[DLPNO-CCSD(T)/CBS//B3LYP-D4 plus ωB97M-V/SMD solvation] scission of the Si-N bond of SiF3-NHSiH3 (a Si3N4 model cluster) by OH⁻ in aqueous solution, explicit solvation by 2 further H2O, 1 mol dm⁻³ etchant, by an associative mechanism (remark: this method missed its lab check; in ωB97M-V/SMD it lies below a neighboring minimum, so is no barrier from that side): TS3 free energy vs. free reactants (H transfer with Si-N bond rupture, 25 °C) = -22.2 kJ/mol
[ωB97M-V/SMD//B3LYP-D4] aqueous cleavage of the Si-N bond of Si(SiH3)3-NHSiH3 (a cluster model of silicon-rich nitride) by F⁻, explicit solvation by 3 further H2O, 1 mol dm⁻³ etchant, by an associative mechanism (remark: this method missed its lab check; the vibrations don't confirm a saddle): G(TS3, Si-N breaking) − ΣG(isolated reactants) at 25 °C = 74.0 kJ/mol
[ωB97M-V/SMD//B3LYP-D4] aqueous cleavage of the Sn-O bond of Sn(OH)3-OSn(OH)3 (a cluster model of SnO2) by oxalic acid, 1 M etchant, 3 more waters treated explicitly, bond from the metal to the incoming group forms first (remark: this method missed its lab check; no saddle was found, so a constrained structure stands in for it; includes the metal's uptake of water; the metal may hold too few waters; forms with a further bridge, which can be much lower, were left out): G(TS3, Sn-O breaking) − ΣG(isolated reactants) at 25 °C = -99.6 kJ/mol
[PBE0-D3(BJ)/SMD//B3LYP-D4] aqueous cleavage of the Si-Sb bond of SiH2(OH)-SbH2 (a cluster model of antimony-doped silicon) by HF2⁻ with NH4⁺, microsolvated by 3 additional H2O, c(preassociated etchant) = 1 mol/L, associative path (remark: this method missed its lab check; in ωB97M-V/SMD it lies below a neighboring minimum, so is no barrier from that side): G(TS3, H transfer) − G(isolated reactants) at 25 °C = 25.2 kJ/mol
[ωB97M-V/C-PCM//B3LYP-D4] the aqueous cleavage of the Si-O bond of SiF3-OSi(OH)3 (a cluster model of SiO2) by HF2⁻, 2 further explicit waters, etchant at 1 mol/L, associative path (remark: this method missed its lab check; in ωB97M-V/SMD it lies below a neighboring minimum, so is no barrier from that side): G(TS3, H transfer) − G(isolated reactants) at 25 °C = -31.2 kJ/mol
[r²SCAN-D4/SMD//B3LYP-D4] Si–H bond of SiH(GeH3)2–H, a SiGe cluster model, cleaved by water with NH3 assisting, in water, explicit solvation by 3 further H2O, 1 mol dm⁻³ etchant, by an associative mechanism (remark: this method missed its lab check; in ωB97M-V/SMD it lies below a neighboring minimum, so is no barrier from that side): G(TS3, H transfer) − G(isolated reactants) at 25 °C = 76.7 kJ/mol
[LC-ωPBE-D3(BJ)/SMD//B3LYP-D4] the aqueous cleavage of the Si-N bond of Si(NH2)3-N(SiH3)2 (a cluster model of silicon nitride) by HF with H3PO4, 3 further explicit waters, etchant at 1 mol/L, its parts already together, associative path (remark: this method missed its lab check): G(TS3) − ΣG(isolated reactants) for Si–O bond making with H transfer at 25 °C = -58.5 kJ/mol, free energy of adduct intermediate IM3 with respect to the isolated reactants at 25 °C = -165.8 kJ/mol
[LC-ωPBE-D3(BJ)/SMD//B3LYP-D4] the aqueous cleavage of the Si-O bond of Si(OSiH3)F2-OSiH3 (a cluster model of SiO2) by water (helped by H3PO4), 3 further explicit waters, etchant at 1 mol/L, associative path (remark: this method missed its lab check): G(TS3, H transfer) − G(isolated reactants) at 25 °C = 39.8 kJ/mol, free energy of adduct intermediate IM3 with respect to the isolated reactants at 25 °C = 39.9 kJ/mol
[r²SCAN-D4/SMD//B3LYP-D4] aqueous In-As scission with HCl as the etching species (In(OH)2(H2O)-AsH2 cluster for InAs), pathway with the new ligand coordinating to the metal first, 3 additional explicit waters, preformed etchant complex at 1 mol/L (remark: this method missed its lab check; in ωB97M-V/SMD it lies below a neighboring minimum, so is no barrier from that side; includes the metal's uptake of water; the metal may hold too few waters): G(TS3, In-As breaking) − ΣG(isolated reactants) at 25 °C = -23.0 kJ/mol